Simulation summary

In3P2Sb (I-4m2, #119) by PBEsol → formation energy -0.12 eV per atom
AlGa2Li3S6 (C2, #5) by r2SCAN+D3(BJ)-ATM (remark: doubtful: it includes the strain energy of another functional's geometry) → formation energy -1.12 eV per atom
lithium gallate (P41212, #92) by PBEsol → formation energy -2.07 eV per atom
SSe4Te3W4 (Pm, #6) by rev-vdW-DF2 → formation energy -0.40 eV per atom
CdMg2ZnSe4 (P-42m) by PBEsol+D3(BJ) (remark: doubtful: it includes the strain energy of another functional's geometry) → formation energy -0.82 eV per atom
BiSbSnTe4, sheet by PET-OMat-S (machine-learned potential) → formation energy -0.22 eV per atom
T′-lanthanum cuprate (I4/mmm, #139) by MACE-MPA-0 (machine-learned potential) → formation energy -2.80 eV per atom
As3In6P2Sb (Cm, #8) by PET-MAD-S 1.6 (machine-learned potential) → formation energy -0.34 eV per atom
AgAl2CuS4 (I-4, #82) by rSCAN (remark: doubtful: it includes the strain energy of another functional's geometry) → formation energy -0.95 eV per atom
NiAs-type CuSn by r²SCAN → formation energy 0.01 eV per atom
Hf3ZrGa2 (Fmm2) by PBEsol → formation energy -0.46 eV per atom
FeAl (Pm-3m) by SevenNet-l3i5 (machine-learned potential) → formation energy -0.37 eV per atom; vs expt.: formation enthalpy -0.26 eV/atom (B2)
AgBP2S6 (C2, #5) by r2SCAN+rVV10 → formation energy -0.24 eV per atom
MoSi6W2 (Immm, #71) by WC (remark: doubtful: it includes the strain energy of another functional's geometry) → formation energy -0.46 eV per atom
Mg2CdHg2S5 (I-4m2) by PBE (remark: doubtful: it includes the strain energy of another functional's geometry) → formation energy -0.71 eV per atom
rock salt niobium monocarbide (Fm-3m, #225) by LDA → formation energy -0.63 eV per atom; vs expt.: formation enthalpy -138.1 kJ/mol (cubic, 298 K)
HfPtS2Te2 (Pm), sheet, 1 layer by PBE+D3(BJ) → formation energy -0.62 eV per atom
AuInPdSn (P3m1, #156) by PBEsol → formation energy -0.38 eV per atom
CdIn4MgO8 (F-43m, #216) by r²SCAN → formation energy -1.91 eV per atom
FeB-type TiSi (Pnma) by PBE (remark: doubtful: it includes the strain energy of another functional's geometry) → formation energy -0.74 eV per atom; vs expt.: formation enthalpy -39.2 kcal/mol (298 K)
AlGaInSb3 (Imm2, #44) by PET-OMat-S+D3(BJ) (machine-learned potential) → formation energy -0.05 eV per atom
CaIn2Si2 (P4mm) by PET-OMAD-S (machine-learned potential) → formation energy 0.06 eV per atom
MoNb2P6Ta2W (Amm2, #38) by r²SCAN → formation energy -0.89 eV per atom
orthorhombic palladium monosilicide by SevenNet-l3i5 (machine-learned potential) → formation energy -0.54 eV per atom; vs expt.: formation enthalpy -57.8 kJ/mol
Hf2I3P3 (Pm, #6), sheet, 1 ML by PET-OMAD-S (machine-learned potential) (remark: doubtful: it includes the strain energy of another functional's geometry) → formation energy -0.46 eV per atom
Cu3SSe3V (R3m, #160) by PBE → formation energy -0.53 eV per atom
zinc blende mercury telluride by PBEsol → formation energy -0.15 eV per atom; vs expt.: formation enthalpy -33.9 kJ/mol (298 K)
CoTc3 (Pm-3m) by PBE → formation energy 0.02 eV per atom
CsKTeCl6 (F-43m) by revPBE+D3 → formation energy -1.56 eV per atom
GaNbS2Se2 (Pm) by PBE+D3(BJ) → formation energy -0.67 eV per atom
CHfN2Ti2 (I4/mmm, #139) by PBE (remark: doubtful: it includes the strain energy of another functional's geometry) → formation energy -1.52 eV per atom
Bi4GeSnTe8 (Cm, #8) by PBE+D3(BJ) → formation energy -0.21 eV per atom